r2SCAN predicts that Ag$_2$RhGa [P4/mmm, tetragonal] has an interband ε$_2$ at 3 eV of 12 and an interband ε$_2$ at 5 eV of 6.3.
r2SCAN gives Rh$_4$IrZn [Pmmm, orthorhombic] an interband ε$_2$ at 0.5 eV of 191, an interband ε$_2$ at 0.75 eV of 119, an interband ε$_2$ at 1 eV of 101, an interband ε$_2$ at 1.25 eV of 75, an interband ε$_2$ at 1.5 eV of 56 and an interband ε$_2$ at 2 eV of 30.
r2SCAN gives Sc4MoRu5 [P4/mmm] an interband ε$_2$ at 3 eV of 20 and an interband ε$_2$ at 5 eV of 14.
r2SCAN gives RhPd$_2$AgIn$_4$ [R$\bar{3}$m, rhombohedral] an interband ε$_2$ at 3 eV of 10 and an interband ε$_2$ at 5 eV of 7.9.
r2SCAN predicts that BaAuZn2Sn [I4mm] has an interband ε$_2$ at 0.5 eV of 8.4, an interband ε$_2$ at 0.75 eV of 12, an interband ε$_2$ at 1 eV of 21, an interband ε$_2$ at 1.25 eV of 21, an interband ε$_2$ at 1.5 eV of 26 and an interband ε$_2$ at 2 eV of 22.
r2SCAN+rVV10 gives AuHg3Br [R-3m] an interband ε$_2$ at 0.5 eV of 6.9, an interband ε$_2$ at 0.75 eV of 9.0, an interband ε$_2$ at 1 eV of 10, an interband ε$_2$ at 1.25 eV of 5.4, an interband ε$_2$ at 1.5 eV of 5.7 and an interband ε$_2$ at 2 eV of 9.4.
r2SCAN predicts that LaZn$_9$Ga$_3$ [C2/m, monoclinic] has an interband ε$_2$ at 3 eV of 15 and an interband ε$_2$ at 5 eV of 4.6.
r2SCAN predicts that Mg$_3$Ga$_9$Al$_2$ [Immm, orthorhombic] has an interband ε$_2$ at 3 eV of 14 and an interband ε$_2$ at 5 eV of 2.5.
r2SCAN gives La$_3$Pd$_2$Au$_9$ [Immm, orthorhombic] an interband ε$_2$ at 3 eV of 12 and an interband ε$_2$ at 5 eV of 6.6.
r2SCAN gives Rh$_2$GeBi [Pmc2$_1$, orthorhombic] an interband ε$_2$ at 3 eV of 16 and an interband ε$_2$ at 5 eV of 12.
r2SCAN predicts that Nb5Ru6Pd [Immm] has an interband ε$_2$ at 3 eV of 34 and an interband ε$_2$ at 5 eV of 14.
r2SCAN predicts that Zr$_{12}$AgIn$_3$ [P4/mmm, tetragonal] has an interband ε$_2$ at 3 eV of 14 and an interband ε$_2$ at 5 eV of 5.9.
r2SCAN predicts that Y$_2$Au$_3$Al$_4$Sn [P$\bar{4}$m2, tetragonal] has an interband ε$_2$ at 0.5 eV of 55, an interband ε$_2$ at 0.75 eV of 37, an interband ε$_2$ at 1 eV of 25, an interband ε$_2$ at 1.25 eV of 21, an interband ε$_2$ at 1.5 eV of 18 and an interband ε$_2$ at 2 eV of 21.
r2SCAN gives Ba5InGa5 [P-6m2] an interband ε$_2$ at 3 eV of 15 and an interband ε$_2$ at 5 eV of 4.7.
r2SCAN predicts that Zr3C [Immm] has an interband ε$_2$ at 0.5 eV of 37, an interband ε$_2$ at 0.75 eV of 27, an interband ε$_2$ at 1 eV of 28, an interband ε$_2$ at 1.25 eV of 25, an interband ε$_2$ at 1.5 eV of 20 and an interband ε$_2$ at 2 eV of 15.
r2SCAN gives SrMg [C2/m, monoclinic] an interband ε$_2$ at 3 eV of 4.9 and an interband ε$_2$ at 5 eV of 1.8.